Computed values

r²SCAN run on cubic VPtSi (space group No. 216), at the lattice parameters of VNiSi finished: total magnetic moment per atom = 0.3 μB per atom